Computed values

Compound  Space group  Case  Theory  Ionization energy [eV]
Cl1 I2 Li3  Imm2  (100) surface, 8.6 Å film  BEEF-vdW  6.76